Simulation summary

ordered In0.25Al0.75P (P-43m), ruthenium atom occupying an aluminum lattice site, atomically ordered alloy
functional: DFT-r2SCAN
distance between Ru and its nearest neighbor P in the +1 charge state: 2.29 Å
displacement of Ru from the lattice site in charge state +1: 0.01 Å
distance between Ru and its nearest neighbor P in the 0 charge state: 2.31 Å
displacement of Ru from the lattice site in charge state 0: 0.03 Å